First-principles data

With r2SCAN+rVV10, we obtain for Na2HgSiTe4 (C2) a theoretical density of 5.04 g/cm3, an E_hull (compound itself excluded from the hull) of 47 meV/atom and a cohesive energy E_c of 2.72 eV per atom.

Calculations on Mg2HgCdSe4 (I-42m) with r2SCAN+rVV10 yield a theoretical density of 5.15 g/cm3, an E_hull (compound itself excluded from the hull) of 26 meV/atom and a cohesive energy E_c of 3.02 eV per atom.